{"compound": "t-phase Hf0.5Zr0.5O2 (P42/nmc) with 9.38% Ba (cation-site basis) and 4.69% compensating O vacancies (O-site basis)", "system": "unstressed, disorder represented by a single Zr15Hf14Ba3O61 quasirandom cell", "method": "HSE06 on r2SCAN+rVV10 geometries", "remark": "not checked against measurements; the tetragonal cell is distorted, and is tetragonal only on average", "theoretical band gap Eg (counting any defect levels) [eV]": 5.49}
{"compound": "gas-phase electron-impact dissociative ionization TaHF3 + e⁻ → F⁺ + TaHF2 + 2e⁻", "method": "B2GP-PLYP-D3(BJ)//ωB97X-D3(BJ)", "remark": "not checked against measurements; a ground state's spin is unsure", "thermodynamic threshold energy at 0 K [eV]": 23.39}
{"compound": "gaseous GeH3I", "system": "name: iodogermane", "method": "r2SCAN-D4//ωB97X-D3(BJ)", "remark": "not checked against measurements; probably a little low, as the bonds to iodine come out too short", "vertical detachment energy (VDE) of the anion [eV]": 2.14}
{"compound": "gaseous SnMe(NH2)3", "system": "name: triamido(methyl)tin", "method": "ωB97X-D3(BJ)", "Sn–C separation [Å]": 2.121, "Sn–N interatomic distance (central atom to ligand) [Å]": 2.013, "C-Sn-N bond angle (min.) [degrees]": 108, "largest carbon–tin–nitrogen bond angle [degrees]": 120, "smallest angle between two Sn–N bonds at the same Sn atom [degrees]": 101, "max. bond angle N-Sn-N [degrees]": 119}
{"compound": "ZnTe", "space_group": "F-43m", "system": "interstitial Mg", "method": "DD-RSH-CAM", "remark": "a lower state may be missing; the guest may have taken a host atom's site; spin-orbit coupling matters here, and is left out; this method missed its lab check", "(2+/0) level relative to the valence band maximum [eV]": 1.62, "(2+/0) level's depth below the conduction band minimum [eV]": 1.19}
{"compound": "Si3N4 on Si(001)", "system": "Si atom (bonded to 4 N at 1.67 to 1.76 Å; 2.2 Å from the defect's centre; 1.7 Å into the amorphous Si3N4 from the interface) at an N dangling bond (backed by two Si) with added F (charge 0; at the interface) in a stack", "method": "HSE06 ΔSCF", "remark": "atoms' shifts narrowly missed their lab check; one small model of the interface; the frozen core made Si's shifts 12% too large in test molecules", "Si 2p BE shift vs. the same atom without the defect [eV]": 0.34}
{"compound": "the reaction Mo(NH2)I2* → Mo(NH2)I* + I* on Mo/N-terminated β-Mo2N(001)", "method": "RPBE//rev-vdW-DF2", "remark": "this method puts whole depositions too far uphill; the program warned about an electronic state", "ΔrE for separately adsorbed species [eV]": -0.55}
{"compound": "amorphous In-Ga-Zn-O (In:Ga:Zn = 10:1:1)", "system": "O atom (bonded to 3 In; 3.07 Å from the defect) at an O vacancy (charge 0; the missing O was bonded to 2 In and 1 Ga; nearest metals Ga at 1.8 Å, In at 2.1 Å, In at 2.6 Å, In at 3.1 Å and In at 3.2 Å)", "method": "r2SCAN", "remark": "not checked against measurements; a learned potential made the glass; it may ionize in a larger cell; with the core hole its sign may differ", "initial-state oxygen 1s core-electron binding energy minus its mean value in the film without defects [eV]": 0.21, "change in the atom's initial-state O 1s binding energy on introducing the defect [eV]": 0.19}
{"compound": "CH2F2 adsorbed on bare C54-TiSi2(001)", "system": "coverage 0.64 per nm², intact", "method": "r2SCAN+rVV10", "remark": "the thin slab distorts; the surface is metastable, as it has a lower form", "total Bader charge summed over the adsorbate atoms, net of nuclear charge [e]": -0.04, "work function change upon adsorption [eV]": -0.16}
{"compound": "surface-bound SiF2N(CH3)2 on PtSi (011) in the b < a < c axis setting, Si-terminated", "method": "RPBE//rev-vdW-DF2", "remark": "the same calculation in rev-vdW-DF2 missed its lab check", "formation energy with respect to gaseous CH4, NH3, SiH4, HF and H2 [eV]": -0.88}
{"compound": "am-InGaZnO4", "system": "O atom (of a hydroxyl; neighbours In at 2.18 Å (which has 5 O), In at 2.23 Å (6 O), In at 2.52 Å (6 O); H at 0.970 Å; 0.97 Å from the defect) at interstitial H (charge +1; as a hydroxyl; nearest metals In at 2.6 Å, In at 2.6 Å, In at 2.8 Å, Ga at 3.3 Å and In at 3.3 Å)", "method": "r2SCAN", "remark": "not checked against measurements; a learned potential made the glass; without the cell's charged background, about 0.2 eV higher per unit of positive charge; with the core hole its sign may differ", "initial-state oxygen 1s core-electron binding energy minus its mean value in the film without defects [eV]": 1.15, "change in the atom's initial-state O 1s binding energy on introducing the defect [eV]": 1.87}
{"compound": "substitutional N on the O site in amorphous In-Zn-O (In:Zn = 1:2)", "system": "O site, original bond lengths 1.88 Å (Zn), 2.03 Å (In), 2.05 Å (In)", "method": "r2SCAN", "remark": "a learned potential made the glass; not checked against measurements, and a related check on crystals missed; one site in one model", "(+/-) level relative to the valence band maximum [eV]": 0.31}
{"compound": "wurtzite-structure AlN containing 12.5 at.% zinc and 12.5 at.% germanium relative to total cations", "system": "fully relaxed, single Al36Zn6Ge6N48 SQS, single domain", "method": "r2SCAN+rVV10", "remark": "not checked against measurements", "elastic stiffness constant C11 [GPa]": 379, "elastic stiffness constant C12 [GPa]": 136, "elastic stiffness constant C13 [GPa]": 103, "elastic stiffness constant C33 [GPa]": 378, "elastic stiffness constant C44 [GPa]": 107}
{"compound": "gaseous WMe4⁻", "system": "doublet, anion of: tetramethyltungsten", "method": "r2SCAN-D4//ωB97X-D3(BJ)", "relative electronic energy of the quartet state (doublet = 0) [eV]": 0.36}
{"compound": "the reaction SiF2* → SiF* + F* on Si-terminated CoSi2(111)", "method": "r2SCAN+rVV10//rev-vdW-DF2", "remark": "not checked against measurements", "ΔrE for separately adsorbed species [eV]": 0.12}
{"compound": "the reaction MoO(OH)Br2* + H* → MoOBr2* + H2O* on Mo(111)", "method": "r2SCAN+rVV10//rev-vdW-DF2", "remark": "this method puts whole depositions too far uphill", "ΔrE for separately adsorbed species [eV]": 0.96}
{"compound": "substitutional Cl on the O site in amorphous In-Zn-O (In:Zn = 1:3)", "system": "charge +1, as a chloride ion, with Cl bonded to Zn at 2.26 Å, Zn at 2.42 Å, In at 2.65 Å, Zn at 2.66 Å, In at 2.77 Å", "method": "r2SCAN", "remark": "a learned potential made the glass", "harmonic frequency of the defect's highest localized mode with the host clamped [cm-1]": 271, "QTAIM charge of that Cl atom [e]": -0.65}
{"compound": "LiIrGa2", "space_group": "Fm-3m", "system": "r2SCAN structure", "method": "HSE06 + Boltzmann transport with a constant mean free path", "remark": "not checked against measurements", "three-axis-averaged transverse orbital Δρ/ρ(0) at Bℓ = 100 T nm (ℓ the mean free path) [%]": 0.35, "three-axis-averaged transverse orbital Δρ/ρ(0) at Bℓ = 1000 T nm (ℓ the mean free path) [%]": 14, "three-axis-averaged longitudinal orbital magnetoresistance at Bλ = 100 T·nm [%]": 0.28, "three-axis-averaged longitudinal orbital magnetoresistance at Bλ = 1000 T·nm [%]": 11}
{"compound": "zincblende SiGe", "system": "Vac_Si defect, an ordered alloy, charge -2, spin 1, about C3v symmetry, nucleus: Ge with 4 Si at 2.40 to 2.41 Å, 4.1 Å from the atom with the most spin, mean of 3 alike", "method": "PBEsol on HSE06 geometries", "remark": "the ground state is unsure", "N↑ − N↓ in the atom's Voronoi cell [electrons]": 0.023}
{"compound": "elementary step MoOBr3* + * → MoOBr2* + Br* on Mo3Si(110) with Si termination", "method": "RPBE//rev-vdW-DF2", "remark": "this method puts whole depositions too far uphill", "ΔrE for separately adsorbed species [eV]": -0.40}
{"compound": "gaseous RhCp(NMe3)", "system": "name: (cyclopentadienyl)(trimethylamine)rhodium", "method": "binary-encounter-Bethe (BEB) theory on Hartree-Fock orbitals with an ωB97M-V threshold", "remark": "not checked against measurements; Hartree-Fock's electronic state may differ from DFT's", "total ionization cross section at an incident electron energy of 8 eV [Å²]": 0.682, "total ionization cross section at an incident electron energy of 10 eV [Å²]": 1.88, "total ionization cross section at an incident electron energy of 12 eV [Å²]": 3.36, "total ionization cross section at an incident electron energy of 15 eV [Å²]": 5.95, "total ionization cross section at an incident electron energy of 20 eV [Å²]": 11.5, "total ionization cross section at an incident electron energy of 30 eV [Å²]": 19.8}
{"compound": "scandium-doped wurtzite GaN (50% of cation sites)", "system": "(0001) film, equibiaxial strain -3%, one SQS realization, cell contents Ga24Sc24N48", "method": "LDA", "remark": "the same calculation in r2SCAN+rVV10 missed its lab check", "high-frequency relative permittivity ε∞ perpendicular to c": 6.28, "ion-clamped dielectric constant parallel to c": 6.52}
{"compound": "transfer of the (CH3)3CN ligand from adsorbed W((CH3)3CN) to the W(110) surface, giving W* and (CH3)3CN*", "method": "RPBE//rev-vdW-DF2", "remark": "this method puts whole depositions too far uphill; a bond is so stretched that an adsorbate may be little more than its pieces; a ligand is bound by another atom than usual", "ΔrE for separately adsorbed species [eV]": -0.30}
{"compound": "the gas-phase dissociative ionization e⁻ + Fe(C6H6) → Fe⁺ + C6H6 + 2 e⁻", "method": "ωB97M-V//ωB97X-D3(BJ)", "remark": "not checked against measurements; spin-contaminated; a ground state's spin is unsure", "thermodynamic threshold energy at 0 K [eV]": 8.36}